{"formula": "tetragonal Mn2Pd9Sc", "sg": "P4/mmm", "xc": "r2SCAN with spin–orbit coupling", "magnetic anisotropy energy density [MJ/m³]": -0.096, "magnetocrystalline anisotropy energy [meV per magnetic atom]": -0.054}
{"formula": "GaCr3VSe8", "sg": "R3m", "xc": "r2SCAN with spin–orbit coupling", "magnetic anisotropy energy density [MJ/m³]": 0.42, "magnetocrystalline anisotropy energy [meV per magnetic atom]": 0.18, "magnetic anisotropy field H_K [T]": 2.5, "hardness parameter κ": 1.74, "theoretical limit of the magnetic energy product (BH)_max [kJ/m³]": 34}
{"formula": "delafossite CrCuO2", "xc": "r2SCAN with spin–orbit coupling", "magnetic anisotropy energy density [MJ/m³]": 0.073, "magnetocrystalline anisotropy energy [meV per magnetic atom]": 0.020}
{"formula": "Ni9RuGa2", "sg": "P4/mmm", "xc": "r2SCAN with spin–orbit coupling", "magnetic anisotropy energy density [MJ/m³]": 0.28, "magnetocrystalline anisotropy energy [meV per magnetic atom]": 0.040, "magnetic anisotropy field H_K [T]": 1.3, "hardness parameter κ": 1.11, "theoretical limit of the magnetic energy product (BH)_max [kJ/m³]": 57}
{"formula": "tetragonal Mn2NiV3", "sg": "P4/mmm", "xc": "r2SCAN with spin–orbit coupling", "magnetic anisotropy energy density [MJ/m³]": -0.50, "magnetocrystalline anisotropy energy [meV per magnetic atom]": -0.048}
{"formula": "orthorhombic Fe6TaTi5", "sg": "Cmmm", "xc": "r2SCAN with spin–orbit coupling", "magnetic anisotropy energy density [MJ/m³]": 0.045, "magnetocrystalline anisotropy energy [meV per magnetic atom]": 0.0040}
{"formula": "Fe3Co3Ge2", "sg": "Pmmm", "xc": "r2SCAN with spin–orbit coupling", "magnetic anisotropy energy density [MJ/m³]": 0.17, "magnetocrystalline anisotropy energy [meV per magnetic atom]": 0.017, "magnetic anisotropy field H_K [T]": 0.30, "hardness parameter κ": 0.32, "theoretical limit of the magnetic energy product (BH)_max [kJ/m³]": 273}
{"formula": "tetragonal Fe3Mo", "sg": "P4/mmm", "xc": "r2SCAN with spin–orbit coupling", "magnetic anisotropy energy density [MJ/m³]": -0.73, "magnetocrystalline anisotropy energy [meV per magnetic atom]": -0.077}
{"formula": "tetragonal Cr3GaV4", "sg": "P4/mmm", "xc": "r2SCAN with spin–orbit coupling", "magnetic anisotropy energy density [MJ/m³]": 0.054, "magnetocrystalline anisotropy energy [meV per magnetic atom]": 0.0050}
{"formula": "orthorhombic CuFe5Rh6", "sg": "Cmmm", "xc": "r2SCAN with spin–orbit coupling", "magnetic anisotropy energy density [MJ/m³]": 0.26, "magnetic anisotropy field H_K [T]": 0.39}
{"formula": "WCrCoIr", "sg": "Pmmm", "xc": "r2SCAN with spin–orbit coupling", "magnetic anisotropy energy density [MJ/m³]": 9.24, "magnetocrystalline anisotropy energy [meV per magnetic atom]": 1.5, "magnetic anisotropy field H_K [T]": 110, "hardness parameter κ": 16.70, "theoretical limit of the magnetic energy product (BH)_max [kJ/m³]": 8}
{"formula": "tetragonal B2Co5Si", "sg": "I4/mcm", "xc": "r2SCAN with spin–orbit coupling", "magnetic anisotropy energy density [MJ/m³]": -0.41, "magnetocrystalline anisotropy energy [meV per magnetic atom]": -0.038}